Computed values

Formula & Space group & System & Theory & Remark & Result & measured \\
\hline
tetragonal Co5Al4Ge & P4/mmm, No. 123 & - & r²SCAN & - & lattice constant a 2.849 Å; lattice constant c 14.10 Å; density 6.893 g/cm³; mean distance to the nearest neighbour 2.447 Å; shortest distance from Co to its first shell of neighbours 2.436 Å; longest distance from Co to its first shell of neighbours 2.875 Å & - \\
VCuZn6 & P4/mmm & - & HSE & - & volume 14 Å³/atom & - \\
Ca6Al2N & C2/m & - & GGA-PBEsol & - & density of states within about 0.2 eV of the Fermi level 1.108 states/eV per atom & - \\
monoclinic Ti2WAl3 & P2/m, No. 10 & - & MACE-MPA-0 (machine-learned potential) & - & highest zone-centre vibration of the computed cell 322.6 cm⁻¹ & - \\
monoclinic Zn2Si2PAs3 & C2, No. 5 & (001) in-plane biaxial strain of +1% & GGA-PBEsol & doubtful & static dielectric constant 14 & - \\
bcc elemental sodium & - & - & vdW-DF3-opt1 & - & computed band gap 0.0 eV & band gap = 0 eV (bcc, a metal, no gap) \\
wurtzite AlN & P63mc & +1.5% shear strain between [1-100] and [11-20] & r²SCAN & - & energy relative to the unstrained cell 0.991 meV/atom; shear stress 2.042 GPa & - \\
trigonal BaSbAsO6 & P312, No. 149 & - & r²SCAN & - & electron effective mass 0.45 m_e & - \\